Ag_i in triclinic Ge4Se3S [#2] (an ordered alloy) was studied in DD-RSH-CAM, where its closest silver–germanium distance, charge state +1 equals 2.49 angstrom and its closest silver–sulfur distance, charge state -1 equals 2.50 angstrom.